Calculated properties

We ran HSE06@PBE on KLi6BiO6 in R-3m (+1.5% uniaxial strain along [1-100], other dimensions held) and found that its calculated band gap is 2.90 eV.
As measured, unstrained BP (adamantine, F-43m) has a band gap of 2.0 eV (300 K). We ran LDA on zinc-blende BP in F-43m (-4.5% uniaxial strain along [111]) and found that its calculated band gap is 0.60 eV.
We ran HSE06 on a 2D form of WMoSTe3 and found that its calculated band gap is 1.73 eV.
We ran LDA on In4Te2SeS in P3m1 (P3m1 order with 12% unlike pairs) (remark: doubtful: the gap is so narrow that the bands may be crossed or inverted) and found that its calculated band gap is 0.09 eV.
When Cu2Al2S3Se in C2 is calculated with MS2, the calculated band gap is 1.86 eV.
We ran HSE06@PBE on Sn2ZrS6 in P-3m1 (on the lattice of Sn2PtS6) and found that its calculated band gap is 1.44 eV.
When AlBN2 in Pmm2 (at 2 GPa) is calculated with rev-vdW-DF2, the calculated band gap is 2.46 eV.
When HfZrO4 (HZO) in Pc (-2.4% uniaxial strain along [001]) is calculated with HSE06, the calculated band gap is 5.58 eV.